vacuum-separated HfO2 (110) slab containing 6 cation planes and constructed from the tetragonal structure (space group P42/nmc), indexed on a 3.6 × 3.6 × 5.2 Å cell, with 1 H2O taken up on each face per 26 Å² cell
functional: one-shot HSE06 on r2SCAN+rVV10 orbitals and geometries
remark: not checked against measurements; it may have no barrier to the lower form; sensitive to the arrangement of H; only metastable; the k-mesh can miss a band edge
E_vac − E_VBM at the surface with the higher E_vac: 7.64 eV
IP (surface with the lower vacuum level): 7.61 eV
higher-vacuum-level-side electron affinity: 1.79 eV
EA (lower-vacuum-level face): 1.76 eV
theoretical energy band gap (counting any surface states): 5.85 eV

vacuum-separated Hf0.5Zr0.5O2 (011) slab containing 8 cation planes and constructed from the non-centrosymmetric orthorhombic structure (space group Pca2_1), polar axis c, Hf and Zr in alternate planes, at -3% biaxial strain, with 1 × (OH⁻ added on the positive face and H⁺ added on the negative face) per 35 Å² cell
functional: r2SCAN+rVV10
remark: the same calculation in HSE06 missed its lab check; sensitive to the arrangement of H; the k-mesh can miss a band edge
bulk-referenced IP on the positive side of the polarization: 7.14 eV
IE from the bulk valence band edge (P⁻ face): 6.23 eV

vacuum-separated ZrO2 (111) slab containing 5 cation planes and constructed from the non-centrosymmetric orthorhombic structure (space group Pca2_1), polar axis c, at -1.5% biaxial strain, with 1 × (OH⁻ added on the positive face and H⁺ added on the negative face) per 44 Å² cell
functional: one-shot HSE06 on r2SCAN+rVV10 orbitals and geometries
remark: this method missed its lab check; sensitive to the arrangement of H; the k-mesh can miss a band edge
bulk-referenced IP on the positive side of the polarization: 7.55 eV
IE from the bulk valence band edge (P⁻ face): 7.33 eV